{"formula": "Fe2Ni3Cu", "sg": "P4/mmm", "xc": "PBEsol", "bulk modulus B0 [GPa]": 202}